Simulation summary

compound, theory, hydrostatic pressure coefficient of the energy gap [meV/GPa], calculated hydrostatic deformation potential of the gap (dE_g/dlnV) [eV], "calculated direct band gap deformation potential ∂Eg,dir/∂ln V [eV]", inverse volume compressibility [GPa]
sumanene (C₂₁H₁₂), r2SCAN+rVV10, -91.7, 1.17, 1.15, 12.7